| Formula | Case | Theory | Remark | Result |
|---|---|---|---|---|
| N<sub>2</sub>H<sub>4</sub>* → NH<sub>2</sub>NH* + H* on Ir(111) precovered with 13.6 F/nm² | 1.03 nm² surface supercell | RPBE//rev-vdW-DF2 | not checked against measurements | ΔE<sub>rxn</sub> (species adsorbed separately) 1.10 eV |
| the reaction CH3NC* → CH2NC* + H* on Ru(0001) | - | rev-vdW-DF2 | not checked against measurements | ΔE<sub>rxn</sub> (species adsorbed separately) -0.01 eV |
| scission of surface-bound Si(CH3)(OH) into surface-bound SiCH3 and OH on Mo(110) | - | optB88-vdW//rev-vdW-DF2 | not checked against measurements | ΔE<sub>rxn</sub> (species adsorbed separately) -0.70 eV |
| amorphous SiO<sub>2</sub> with 4.1 OH/nm² | reaction [C4H7O2]* + Ru(tmm)(CO)3 → [C4H7O2]Ru(tmm)(CO)2* + CO (Ru(tmm)(CO)3 = tricarbonyl(trimethylenemethane)ruthenium) at a full inhibitor layer of butanoic acid (bound by nPrCOOH + OH* → C4H7O2* + H2O; 3.4 per nm²), less one molecule per cell,, 1.45 nm² surface unit cell | HSE06-D3(BJ)//r2SCAN+rVV10 | not checked against measurements; one patch of a glass that a learned potential made; the separated products may be too high; the slab has a lower form | energy of the separated products relative to the separated reactants 0.93 eV |
| the reaction SiBr3N(CH3)2* → SiBr2N(CH3)2* + Br* on Si-terminated C54-TiSi2(111) | - | optB88-vdW//rev-vdW-DF2 | not checked against measurements | ΔE<sub>rxn</sub> (species adsorbed separately) -0.99 eV |
| Si(110), with one H on each top Si atom | reaction Si-H* + aniline → Si-NHPh* + H2, 1.25 nm² cell | rev-vdW-DF2//r2SCAN+rVV10 | not checked against measurements | reaction energy from the separated reactants to the adsorbed products -0.47 eV; energy of the separated products relative to the separated reactants -0.41 eV; energy cost of desorbing the volatile by-product 0.07 eV |
| a-Si<sub>2</sub>N<sub>2</sub>O with mixed termination (1.7 NH<sub>2</sub> + 3.4 OH + 3.4 NH per nm²) | reaction C3H9OSi* + H* → C3H10OSi at a full inhibitor layer of (dimethylamino)trimethylsilane (bound by SiMe3(NMe2) + H* → SiC3H9* + C2H7N; 2.5 per nm²), 1.18 nm² surface unit cell | rev-vdW-DF2//r2SCAN+rVV10 | r2SCAN+rVV10 missed its lab check on layers' densities and losses; its edge-sharing tetrahedra may be unusually reactive; one patch of a glass that a learned potential made; the slab has a lower form | overall reaction energy to the desorbed, non-interacting products 3.64 eV |